Computed values

compound & space group & theory & calculated gap between filled and empty bands at the mesh's k-points, which can be wider than the band gap (0 if under 0.1 eV) [eV] \\
\hline
CaFe2F8 & I422 & DFT (r2SCAN) & 1.85 \\